Calculated properties

Q: What does DFT-PBEsol give for TaWMo2Co12 (P-6m2) (+2% biaxial strain in the (0001) plane)?
A: The atomic volume is 11 Å³/atom.